tetragonal strontium titanium oxide (I4/mcm), substitutional Os impurity at the Ti site, charge -1, spin 1/2, about C4h symmetry, nucleus: Ti with 6 O at 1.85 to 2.02 Å, 3.87 Å from the atom with the most spin, mean of 2 alike by r²SCAN on HSE06 geometries (remark: hardly checked against measurements for such a metal; some of the distortion may be the host's own; in a test radical the isotropic part was over 25% off the all-electron value) -> isotropic HFCC of titanium-47 0.12 MHz, A_dip(⁴⁷Ti) (A∥ = A_iso + 2A_dip) 0.17 MHz
rutile titania, substitutional Zn impurity at the Ti site, charge -1, spin 1/2, about Cs symmetry, nucleus: Ti with 6 O at 1.85 to 2.09 Å, 2.09 Å from the atom with the most spin by HSE (remark: this charge is never the stable one) -> isotropic HFCC of titanium-47 3.20 MHz, A_dip(⁴⁷Ti) (A∥ = A_iso + 2A_dip) -0.19 MHz, C_Q(⁴⁷Ti) -12.6 MHz, asymmetry parameter of the electric-field-gradient (EFG) tensor 0.47, atomic spin population (Voronoi partitioning) -0.023 electrons, integrated s spin density inside the atomic PAW sphere -0.001 electrons